Calculated properties

Formula  Space group  Case  Theory  Result
CdCuO2  I-42d, #122  -  r2SCAN+rVV10  density of states within about 0.2 eV of the Fermi level 0.374 states/eV per atom; spin polarisation near the Fermi level -96.96 %; largest spin moment on one atom 0.632 μB
WNbC2  Pmm2, #25  fixed WMoC2 cell  LDA  density of states within about 0.2 eV of the Fermi level 0.566 states/eV per atom; mean Fermi velocity 4.046 10⁵ m/s
Pb3Si5  I-42m  -  LDA  density of states within about 0.2 eV of the Fermi level 0.050 states/eV per atom; shear modulus (Hill average) 34.44 GPa; Young's modulus (Hill average) 86.29 GPa; elastic constant C11 90.77 GPa; elastic constant C12 41.40 GPa; elastic constant C13 42.28 GPa
Ti5TaSb2  P-4m2, #115  -  r2SCAN  density of states within about 0.2 eV of the Fermi level 1.485 states/eV per atom
PdNi5  P-6m2, #187  -  WC  density of states within about 0.2 eV of the Fermi level 2.027 states/eV per atom; spin polarisation near the Fermi level -81.66 %; largest spin moment on one atom 0.731 μB
LaPdGe2Si  I4mm, #107  +2% (100) biaxial strain  HISS  density of states within about 0.2 eV of the Fermi level 0.202 states/eV per atom; mean in-plane stress, positive in tension 3.229 GPa
Zr4GaO2S  P-6m2, #187  -  revTPSS  density of states within about 0.2 eV of the Fermi level 0.576 states/eV per atom
TaMn4Os  F-43m, #216  -  PBEsol  density of states within about 0.2 eV of the Fermi level 0.947 states/eV per atom; shear modulus (Hill average) 149.7 GPa; Young's modulus (Hill average) 388.4 GPa; elastic constant C11 502.7 GPa; elastic constant C12 226.7 GPa; elastic constant C44 158.2 GPa
MnCo2Pd  P4mm  at 6 GPa  r2SCAN  density of states within about 0.2 eV of the Fermi level 0.613 states/eV per atom; mean Fermi velocity 3.407 10⁵ m/s; spin polarisation near the Fermi level -55.32 %; largest spin moment on one atom 3.767 μB
La2Ni3Ge  P-6m2, #187  biaxially strained by +1% in the (0001) plane, cell otherwise fixed  HSE06  density of states within about 0.2 eV of the Fermi level 0.437 states/eV per atom; energy relative to the unstrained cell 2.970 meV/atom; mean in-plane stress, positive in tension 2.275 GPa
LuCoZn  Imma, #74  fixed ScCoZn cell  PBEsol+U  density of states within about 0.2 eV of the Fermi level 0.587 states/eV per atom
Hf2CrRh  P4/mmm  -  PBEsol  density of states within about 0.2 eV of the Fermi level 0.755 states/eV per atom; mean Fermi velocity 3.150 10⁵ m/s; spin polarisation near the Fermi level -39.68 %; shear modulus (Hill average) 72.11 GPa; Young's modulus (Hill average) 189.9 GPa; elastic constant C11 254.3 GPa
Pd5ZnP  P4/mmm, #123  -  vdW-DF3-opt1  density of states within about 0.2 eV of the Fermi level 0.405 states/eV per atom
LaIrZn  P-6m2, #187  uniaxially strained by +0.8% along [1-100]  HSEsol  density of states within about 0.2 eV of the Fermi level 0.394 states/eV per atom; mean Fermi velocity 4.987 10⁵ m/s; energy relative to the unstrained cell -0.045 meV/atom; uniaxial stress, positive in tension -0.231 GPa
CaAu4Sb2  R-3m, #166  -  PBEsol  density of states within about 0.2 eV of the Fermi level 0.210 states/eV per atom; elastic constant C11 109.9 GPa; elastic constant C12 99.80 GPa; elastic constant C13 34.20 GPa; elastic constant C33 68.92 GPa; elastic constant C44 -0.98 GPa
LaCu2Ga2  I4/mmm, #139  -  WC  density of states within about 0.2 eV of the Fermi level 0.609 states/eV per atom
CaLa2Cu  R-3m  -  HSE06  density of states within about 0.2 eV of the Fermi level 1.158 states/eV per atom; mean Fermi velocity 2.071 10⁵ m/s
La2Cu2Sn  Immm, #71  -  HISS+SOC  density of states within about 0.2 eV of the Fermi level 0.589 states/eV per atom
Hf2CSb  R-3m, #166  -  LAK  density of states within about 0.2 eV of the Fermi level 0.452 states/eV per atom; mean Fermi velocity 5.741 10⁵ m/s
Ga3SbN3As  P3m1, #156  -  WC  density of states within about 0.2 eV of the Fermi level 0.248 states/eV per atom
ZrTiPd  P4/nmm  +1.6% biaxial strain in the (001) plane, other dimensions held  HSE06  density of states within about 0.2 eV of the Fermi level 0.570 states/eV per atom; energy relative to the unstrained cell 8.392 meV/atom; mean in-plane stress, positive in tension 4.573 GPa
Nb2CrCu  Fm-3m  -  vdW-DF-C09  density of states within about 0.2 eV of the Fermi level 0.856 states/eV per atom
InGa2AlN2Sb2  Pm, #6  -  MGGAC  density of states within about 0.2 eV of the Fermi level 0.260 states/eV per atom
KAg2SbSe4  I-42m, #121  +1% (100) biaxial strain  PBEsol  density of states within about 0.2 eV of the Fermi level 0.036 states/eV per atom; energy relative to the unstrained cell 0.364 meV/atom; mean in-plane stress, positive in tension 0.202 GPa